Pca2₁ Hf₀.₅Zr₀.₅O₂ with 3.12% Ba on cation sites, compensated by vacancies on 1.56% of O sites, (111) film at 0% biaxial strain, one quasi-random Zr16Hf15BaO63 cell, uniform polarization reversal with oxygen crossing the cation planes, through Pbcm by DFT (PBEsol) (remark: not checked against measurements) -> polarization switching barrier 144.9 meV per formula unit, E_reversed − E_initial (dopants fixed in place) 0.6 meV per formula unit, spontaneous polarization Ps (half the switched charge along c) 64.1 μC cm⁻²
Si-doped wurtzite AlN with Si on 6.25% of cation sites and charge-compensating vacancies on 2.08% of cation sites, (0001) film at 0% biaxial strain, one quasi-random Al44Si3N48 cell, uniform polarization reversal through the layered hexagonal structure by r2SCAN+rVV10 (remark: not checked against measurements) -> polarization switching barrier 407.2 meV per formula unit, E_reversed − E_initial (dopants fixed in place) -0.3 meV per formula unit, spontaneous polarization Ps (half the switched charge along c) 136.7 μC cm⁻²